First-principles data

When Ni at the Σ3 (111)[1-10] symmetric tilt grain boundary (coherent twin) in fcc Cu (substituting for Cu, 3.01 solute atoms per nm²) is calculated with DFT (r2SCAN) (remark: the solute's site lies off the boundary plane), the shortest Ni-Cu distance is 2.51 Å, the Bader charge of the Ni solute is -0.08 e and the expansion normal to the boundary, relative to the clean one is -0.02 Å.